Simulation summary

Crystal; Space group; System; Functional; Remark; Result
amorphous InGaZnO4; -; "In atom (bonded to 4 O; 3.09 Å from the defect) at interstitial H (charge +1; as a hydroxyl; nearest metals Ga at 2.5 Å, In at 2.7 Å, In at 2.8 Å, Ga at 3.1 Å and In at 3.1 Å)"; HSE06 on r2SCAN geometries; "such values missed their lab check, which had only other elements; a learned potential made the glass"; QCC C_Q for In-115 -159 MHz
reaction Ru(tmm)(CO)3(g) + 2 SiH3Cl(g) → RuSi(s) + SiCl2(g) + 2 C2H4(g) + 3 CO(g) + 2 H2(g); -; tmm: trimethylenemethane; r2SCAN+rVV10//rev-vdW-DF2; this method missed its lab check, putting depositions too far uphill; "reaction energy from total electronic energies 3.07 eV; Gibbs free energy of reaction at 200 °C and 1 bar partial pressure of each gas -0.54 eV; Gibbs free energy of reaction at 300 °C and 1 bar partial pressure of each gas -1.24 eV; Gibbs free energy of reaction at 400 °C and 1 bar partial pressure of each gas -1.94 eV"
gas-phase dissociative ionization e⁻ + GeMe2I → GeMeI + CH3⁺ + 2 e⁻; -; -; r2SCAN-D4//ωB97X-D3(BJ); not checked against measurements; thermodynamic threshold energy at 0 K 11.88 eV
gas-phase oxidative addition Ir(EtCp) + H2 → IrH2(EtCp); -; -; PBE0-D3(BJ) on a saddle from the learned potential OrbMol-v2; "not checked against measurements; DFT didn't confirm this saddle; strong spin-orbit coupling is left out"; transition-state electronic energy relative to the separated reactants (triplet path) 5.9 kJ/mol
densified amorphous SiO2; -; one CO molecule, at one cell's lowest site, centred 2.85 Å from the nearest atom of the undisturbed glass, closest contact C to O 2.77 Å; rev-vdW-DF2 on r2SCAN+rVV10 geometries; "not checked against measurements; the glass is a bond-switching model"; solution energy E_sol (gas-phase reference, negative = bound) -0.10 eV
reaction Mo(N(CH3)2)(NH2)* + H* → Mo(NH2)* + HN(CH3)2* on Mo/N-terminated β-Mo2N(001); -; -; optB88-vdW//rev-vdW-DF2; "the same calculation in rev-vdW-DF2 missed its lab check; the saddle is only one stage's, and another may be higher; DFT didn't follow the whole path"; ΔE‡ from the separately adsorbed reactants 1.65 eV
electron-impact fragmentation of ScI₂(OH) gas into the cation ScI(OH)⁺ and the atomic anion I⁻; -; -; ωB97M-V//ωB97X-D3(BJ); not checked against measurements; thermodynamic threshold energy at 0 K 7.25 eV
β-Si₃N₄(0001) with a mixed termination of 6.0 NH and 6.0 F per nm²; -; etch step (*N)2(*NH)SiF + CH3F(g) → (*N)2SiF2 + *NH(CH3) (CH3F breaking the Si-N back bond (to *NH)), 1.50 nm² cell; HSE06-D3(BJ)//r2SCAN+rVV10 with a CCSD(T) cluster correction; not checked against measurements; "adsorption energy of the pre-reaction complex (negative if exothermic) -0.33 eV; relative energy of the product (separated reactants = 0) 2.05 eV"
GaP; -; P_Ga, in its lowest form at each charge; DFT-HSE06; not checked against measurements; "formation energy relative to the unstrained crystal at -1.5% hydrostatic volume strain, defect charge 0 -16 meV; formation energy relative to the unstrained crystal at +1.5% hydrostatic volume strain, defect charge 0 10 meV; E_f(ε) − E_f(0) for charge state q = 0, biaxial strain ε = -2% in the (001) plane, most favorable orientation -36 meV; E_f(ε) − E_f(0) for charge state q = 0, biaxial strain ε = +2% in the (001) plane, most favorable orientation 5 meV; change in defect formation energy at -1% strain under uniaxial stress along [110] for charge state 0, most favorable orientation -38 meV; change in defect formation energy at +1% strain under uniaxial stress along [110] for charge state 0, most favorable orientation -30 meV"
Sn_W+V_S defect complex in free-standing 2H-WS₂ single layer; -; -; r2SCAN+rVV10; not checked against measurements; formation energy when neutral (from α-Sn, bcc W and α-S) 7.16 eV
Rh₂P; Fm-3m, cubic; r2SCAN structure; DFT-r2SCAN; -; ρλ at constant λ 9.60 ×10⁻¹⁶ Ω m²
the aqueous oxidation of the Si-H bond of SiH(GeH3)F-H (a cluster model of SiGe) by H2O2; -; 3 further explicit waters, etchant at 1 mol/L, multistep oxidation; PBE0-D3(BJ)/SMD//B3LYP-D4; this method missed its lab check; "free energy of the pre-reaction complex with respect to the isolated reactants at 25 °C 24.2 kJ mol⁻¹; relative Gibbs energy of the intermediate adduct (25 °C, separated reactants taken as zero) 35.8 kJ mol⁻¹; G_rel of TS2 (H–O formation, Si–H and O–O scission, 25 °C, zero at isolated reactants) 90.8 kJ mol⁻¹; Gibbs energy ΔG of the post-reactive complex relative to the reactants at infinite separation (25 °C) -424.2 kJ mol⁻¹"
bare α-Al₂O₃ (0001) substrate; -; "surface O atom (bonded to 2 Al, and to Mo of the adsorbate; 0.1 Å below the adsorbate-free surface's top heavy atom) beside the adsorbed product of the step MoF6 → MoF5* + F*, coverage 0.73 per nm²"; r2SCAN on r2SCAN+rVV10 geometries; the product may have lower forms; Q_Bader of O (ground state) -1.12 e
the reaction Ru(dmbd)(CO)2* → Ru(dmbd)(CO)* + CO* on Ru(10-11); -; dmbd: 2,3-dimethylbutadiene; RPBE//rev-vdW-DF2; this method puts whole depositions too far uphill; surface reaction energy ΔE, each adsorbate in its own cell -0.24 eV
a bilayer of WSSe (S-W-Se from the bottom) on MoSSe (S-Mo-Se from the bottom) sliding from AbA BcB to AbA CaC stacking; -; sites lettered from the bottom, anions in capitals, strained to a common lattice; DFT (LDA); "not checked against measurements; the LDA lacks long-range dispersion"; interlayer binding energy (in AbA BcB stacking) 13.05 meV/Å²
gas-phase reaction GaCl2(NHtBu) → GaCl2(NH2) + Me2C=CH2; -; -; ωB97M(2)//PBE0-D3(BJ); not checked against measurements; heat of reaction at 298 K (ΔH, negative if exothermic) 67.9 kJ mol⁻¹